Calculated properties

r2SCAN ΔSCF on r2SCAN+rVV10 geometries gives a surface Hf atom (bonded to 6 O, and to F of the adsorbate; 1.1 Å below the adsorbate-free surface's top heavy atom) beside reacted WF6 (split into F5OW (with O from the slab, on Hf) and F (on Hf)) on bare monoclinic-phase HfO₂ (001) substrate (coverage 0.95 per nm²) (remark: its lab check passed, but had no case like this; the surface is metastable, as it has a lower form; other products may be lower; less sure for a transition metal in a compound) a ΔBE(Hf 4f7/2) vs. the substrate peak of -0.15 eV, an initial-state contribution to the Hf 4f7/2 core-level shift relative to the substrate peak of -0.31 eV and a Hf 4f7/2 final-state shift vs. the substrate line of 0.16 eV.